Computed values

When gaseous FeI2⁻ (quartet, anion of: iron diiodide) is calculated with ωB97X-D3(BJ), the r(Fe-I) (center to ligand) is 2.512 Å and the I–Fe–I angle is 179 °.

We ran ωB97X-D3(BJ) on gaseous FeI⁺ (quintet, cation of: iron monoiodide) and found that its distance between the iron and iodine atoms is 2.365 Å.